{"formula": "gaseous CH3CF2CH3", "case": "name: 2,2-difluoropropane", "xc": "r²SCAN-D4//ωB97X-D3(BJ)", "remark": "this method's mean absolute error is over its lab check's limit", "vertical ionization energy [eV]": 11.51}
{"formula": "gaseous YCl2(OMe)", "case": "name: dichloro(methoxo)yttrium", "xc": "r²SCAN-D4//ωB97X-D3(BJ)", "remark": "not checked against measurements", "vertical ionization energy [eV]": 9.78, "adiabatic ionization energy [eV]": 9.46, "vertical electron affinity [eV]": 1.04, "adiabatic electron affinity [eV]": 1.15, "anion vertical detachment energy [eV]": 1.31}
{"formula": "gaseous AlMe(dmae)", "case": "name: (2-dimethylaminoethoxo)(methyl)aluminium", "xc": "B2GP-PLYP-D3(BJ)//ωB97X-D3(BJ)", "remark": "not checked against measurements", "vertical ionization energy [eV]": 5.96, "adiabatic ionization energy [eV]": 4.81, "vertical electron affinity [eV]": -0.10, "adiabatic electron affinity [eV]": 0.26, "anion vertical detachment energy [eV]": 0.64}
{"formula": "gaseous SnMeF3", "case": "name: trifluoro(methyl)tin", "xc": "B2GP-PLYP-D3(BJ)//ωB97X-D3(BJ)", "remark": "not checked against measurements", "vertical ionization energy [eV]": 12.65, "adiabatic ionization energy [eV]": 11.54, "vertical electron affinity [eV]": 0.28, "adiabatic electron affinity [eV]": 1.31, "anion vertical detachment energy [eV]": 3.05}
{"formula": "gaseous ZrF4(OMe2)", "case": "name: (dimethyl ether)tetrafluorozirconium", "xc": "r²SCAN-D4//ωB97X-D3(BJ)", "remark": "not checked against measurements", "vertical ionization energy [eV]": 11.11, "adiabatic ionization energy (the cation is in loosely held pieces) [eV]": 10.01}
{"formula": "gaseous Mg(SMe)2", "case": "name: bis(methanethiolato)magnesium", "xc": "PBE0-D3(BJ)//ωB97X-D3(BJ)", "remark": "not checked against measurements", "vertical ionization energy [eV]": 8.32, "adiabatic ionization energy [eV]": 8.26, "vertical electron affinity [eV]": 0.20, "adiabatic electron affinity [eV]": 0.97, "anion vertical detachment energy [eV]": 1.62}
{"formula": "gaseous SeHF", "case": "name: fluorohydridoselenium", "xc": "r²SCAN-D4//ωB97X-D3(BJ)", "remark": "not checked against measurements", "vertical ionization energy [eV]": 9.81, "adiabatic ionization energy [eV]": 9.74, "vertical electron affinity [eV]": 0.26, "anion vertical detachment energy [eV]": 2.72}
{"formula": "gaseous MoO2I", "case": "name: iododioxomolybdenum", "xc": "ωB97M-V//ωB97X-D3(BJ)", "remark": "not checked against measurements", "vertical ionization energy [eV]": 9.36, "adiabatic ionization energy [eV]": 9.12, "adiabatic electron affinity [eV]": 2.81}
{"formula": "gaseous Rh(SiH3)(CO)2", "case": "name: dicarbonyl(silyl)rhodium", "xc": "PBE0-D3(BJ)//ωB97X-D3(BJ)", "remark": "not checked against measurements", "vertical ionization energy [eV]": 8.12, "adiabatic ionization energy [eV]": 7.88, "vertical electron affinity [eV]": 1.35, "adiabatic electron affinity [eV]": 1.67, "anion vertical detachment energy [eV]": 1.90}
{"formula": "gaseous BMe2(OH)", "case": "name: hydroxydimethylborane", "xc": "PBE0-D3(BJ)//ωB97X-D3(BJ)", "remark": "not checked against measurements", "vertical ionization energy [eV]": 10.62, "adiabatic ionization energy [eV]": 9.73}
{"formula": "gaseous OSiMe3", "case": "name: trimethylsiloxyl radical", "xc": "B2GP-PLYP-D3(BJ)//ωB97X-D3(BJ)", "remark": "not checked against measurements", "vertical ionization energy [eV]": 10.20, "adiabatic ionization energy (the cation is rearranged) [eV]": 5.90, "vertical electron affinity [eV]": 2.40, "anion vertical detachment energy [eV]": 3.45}
{"formula": "gaseous AlBrI2", "case": "name: bromodiiodoaluminium", "xc": "PBE0-D3(BJ)//ωB97X-D3(BJ)", "vertical ionization energy [eV]": 9.47, "adiabatic ionization energy [eV]": 9.34}
{"formula": "gaseous InCl2(NiPr2)", "case": "name: dichloro(diisopropylamido)indium", "xc": "B2GP-PLYP-D3(BJ)//ωB97X-D3(BJ)", "remark": "not checked against measurements", "vertical ionization energy [eV]": 8.22, "adiabatic ionization energy [eV]": 7.61, "vertical electron affinity [eV]": 0.27, "adiabatic electron affinity [eV]": 1.70, "anion vertical detachment energy [eV]": 2.56}
{"formula": "gaseous Cr(OH)2", "case": "name: dihydroxochromium", "xc": "B2GP-PLYP-D3(BJ)//ωB97X-D3(BJ)", "remark": "not checked against measurements", "vertical ionization energy [eV]": 8.53, "adiabatic ionization energy [eV]": 8.04, "vertical electron affinity [eV]": 0.29, "adiabatic electron affinity [eV]": 0.88, "anion vertical detachment energy [eV]": 1.27}
{"formula": "gaseous InF2Br", "case": "name: bromodifluoroindium", "xc": "ωB97M-V//ωB97X-D3(BJ)", "remark": "not checked against measurements", "vertical ionization energy [eV]": 11.64, "adiabatic ionization energy [eV]": 10.96, "vertical electron affinity [eV]": 1.26, "adiabatic electron affinity [eV]": 2.43, "anion vertical detachment energy [eV]": 3.47}
{"formula": "gaseous HfCl3(NC4H8)", "case": "name: trichloro(pyrrolidino)hafnium", "xc": "B2GP-PLYP-D3(BJ)//ωB97X-D3(BJ)", "remark": "not checked against measurements", "vertical ionization energy [eV]": 9.03, "adiabatic ionization energy [eV]": 8.28, "adiabatic electron affinity [eV]": 0.48, "anion vertical detachment energy [eV]": 1.54}
{"formula": "gaseous HfCp(NH2)", "case": "name: amido(cyclopentadienyl)hafnium", "xc": "ωB97M-V//ωB97X-D3(BJ)", "remark": "not checked against measurements; spin-contaminated", "vertical ionization energy [eV]": 6.29, "adiabatic ionization energy [eV]": 6.01, "vertical electron affinity [eV]": 0.16, "adiabatic electron affinity [eV]": 0.21, "anion vertical detachment energy [eV]": 0.23}
{"formula": "gaseous CH4", "case": "name: methane", "xc": "PBE0-D3(BJ)//ωB97X-D3(BJ)", "vertical ionization energy [eV]": 14.07, "adiabatic ionization energy [eV]": 12.38}
{"formula": "gaseous SnCl2(OiPr)", "case": "name: dichloro(isopropoxo)tin", "xc": "r²SCAN-D4//ωB97X-D3(BJ)", "remark": "not checked against measurements", "vertical ionization energy [eV]": 8.83, "vertical electron affinity [eV]": 2.77, "adiabatic electron affinity [eV]": 3.67, "anion vertical detachment energy [eV]": 4.17}
{"formula": "gaseous SiBr3I", "case": "name: tribromoiodosilane", "xc": "B2GP-PLYP-D3(BJ)//ωB97X-D3(BJ)", "vertical ionization energy [eV]": 9.90, "adiabatic ionization energy [eV]": 9.62}
{"formula": "gaseous CFClI", "case": "name: chlorofluoroiodomethyl radical", "xc": "ωB97M-V//ωB97X-D3(BJ)", "remark": "not checked against measurements", "vertical ionization energy [eV]": 8.57, "vertical electron affinity [eV]": 0.92, "adiabatic electron affinity [eV]": 2.31, "anion vertical detachment energy [eV]": 3.33}
{"formula": "gaseous ZnMe(vinyl)", "case": "name: methyl(vinyl)zinc", "xc": "ωB97M-V//ωB97X-D3(BJ)", "remark": "not checked against measurements", "vertical ionization energy [eV]": 9.54, "adiabatic ionization energy [eV]": 8.95}
{"formula": "gaseous IrCl3(NH2)", "case": "name: amidotrichloroiridium", "xc": "B2GP-PLYP-D3(BJ)//ωB97X-D3(BJ)", "remark": "not checked against measurements; spin-contaminated", "vertical ionization energy [eV]": 9.64, "adiabatic ionization energy [eV]": 8.58, "vertical electron affinity [eV]": 3.52}
{"formula": "gaseous Ta(NtBu)H2", "case": "name: (tert-butylimido)dihydridotantalum", "xc": "ωB97M-V//ωB97X-D3(BJ)", "remark": "not checked against measurements", "vertical ionization energy [eV]": 7.36, "adiabatic ionization energy [eV]": 6.99}